First-principles data

## WTa<sub>2</sub>S<sub>4</sub>Se<sub>2</sub> (space group P-6m2)
rev-vdW-DF2 results
formation energy: -0.98 eV/atom

## Mn5Pd (space group P-3m1)
DFT-PBEsol results
remark: doubtful
formation energy: 0.09 eV/atom

## Sr<sub>4</sub>ZnCdSn<sub>4</sub>O<sub>2</sub>S<sub>12</sub> (space group P-4)
DFT-PBEsol results
formation energy: -1.23 eV/atom

## rhodium silicide (RhSi) (space group C2/m)
RPA@r2SCAN results
formation energy: -0.68 eV/atom
observed: RhSi (P213): formation enthalpy -122.17 kJ/mol, or -0.63312 eV/atom